Computed values

| formula | symmetry | case | functional | remark | valence band maximum below the vacuum level [eV] |
|---|---|---|---|---|---|
| ordered In0.5Al0.5P0.5Sb0.5 | P3m1 | (11-20) surface, 6.3 Å film | DFT-r2SCAN | - | 5.28 |
| I4MgV | P2/m | nanosheet, 1 layer | HISS | - | 7.15 |
| AsP5 | - | neutral phosphorus antisite on the arsenic site in a sheet, 30-atom cell | BEEF-vdW | doubtful | 5.48 |
| AsPdY | Pnma | (100) surface, 3.5 Å film | DFT-r2SCAN | - | 2.41 |
| ordered HfS1.75Se0.25 | - | nanosheet | HSE12 | - | 6.90 |
| strontium dioxide | - | (100)-cut slab, about 10 Å thick | HISS | - | 5.82 |
| VNbO4 | C2/m | (110) surface, 7.3 Å film | r²SCAN+D3(BJ)-ATM | - | 4.91 |
| CrCsSe2 | R-3m | (11-20) surface, 9.6 Å film | DFT-PBEsol | - | 3.01 |